ThYSbAs [R3m, #160] by r2SCAN+rVV10 -> energy of formation -1.47 eV/atom